Computed values

According to PBE, AlGa$_2$O$_6$Sc in R3 (remark: doubtful) has a hole eff. mass (directional harmonic avg.) of 2.148 m_0.
At the r2SCAN level, CoFeNi$_2$ in F$\bar{4}$3m shows a mean atomic volume of 11.0 Å3/atom.
According to SevenNet-0 (machine-learned potential), sillimanite (Al$_2$O$_5$Si) (biaxially strained by +3% in the (100) plane, cell otherwise fixed) has a total energy per atom referenced to zero strain of 22.76 meV per atom and a mean in-plane normal stress in the tension-positive convention of 10.78 GPa.
At the HSE06@PBE level, B$_2$Be$_3$O$_6$ in P4$_2$/mnm (-3% [100] uniaxial strain, lateral dimensions fixed) shows a computed bandgap energy of 9.74 eV.